We ran HSE06 on r2SCAN geometries on an O atom (of a hydroxyl; neighbours Ga at 1.88 Å (which has 4 O), Zn at 2.09 Å (4 O), Zn at 2.12 Å (5 O); H at 0.976 Å; 0.98 Å from the defect) at interstitial H (charge +1; as a hydroxyl; nearest metals Ga at 2.3 Å, Zn at 2.6 Å, Zn at 2.7 Å, Ga at 2.9 Å and In at 3.1 Å) in amorphous InGaZnO4 of low density (5.53 g/cm³) (remark: such values missed their lab check; a learned potential made the glass) and found that its ¹⁷O quadrupolar coupling constant C_Q is -6.00 MHz and its asymmetry ηQ of the quadrupole coupling tensor is 0.77. We ran r2SCAN+rVV10 on the reaction C5H9O2* + H* → tBuCOOH at a full inhibitor layer of pivalic acid (bound by tBuCOOH + OH* → C5H9O2* + H2O; 3.6 per nm²) on amorphous Al2O3 film surface with an areal OH density of 7.2/nm² (1.11 nm² supercell) (remark: one patch of a glass that a learned potential made; the slab has a lower form) and found that its net Bader charge of the reacting Al atom at the TS is 2.59 e and its net Bader charge of the reacting H atom at the TS is 0.63 e. We ran transition-state theory on r2SCAN+rVV10 on Mo(CO)6 adsorbed on Si0.5Ge0.5(100)-2×1 surface with one hydrogen atom bonded to each end of every dimer (cell footprint 1.22 nm², gas pressure set to 10 Pa) (remark: not checked against measurements; one random arrangement of the alloy) and found that its common logarithm of the fraction of sites occupied by the intact molecule at equilibrium at 250 °C, disregarding reactions is -9.4. When the gas-phase dissociation AlMe(SH) → Al(SH) + CH3 is calculated with CCSD(T)//ωB97X-D3(BJ) (remark: not checked against measurements), the BDE at 0 K is 1.66 eV.